{"compound": "W replacing Mo at the (112)[1-10] STGB in C11b MoSi2", "system": "one solute per 0.82 nm² of boundary area", "method": "GGA-PBEsol", "remark": "not checked against measurements", "segregation energy at the most stable site, relative to a substitutional site in bulk MoSi2 (negative = favorable segregation) [eV]": -0.04}
{"compound": "S substituting for Si at the coincidence interface of tetragonal MoSi2(110) with Ti-terminated TiN(111)", "system": "areal solute density 1/0.71 nm⁻², commensurate 4:9 surface cells, θ = 0.1°, ε(TiN) = 0.9%, 0.6%", "method": "r²SCAN", "remark": "not checked against measurements; an idealized interface, with no sites tried inside the TiN", "segregation energy at the most stable site, relative to a substitutional site in bulk MoSi2 (negative = favorable segregation) [eV]": -1.40}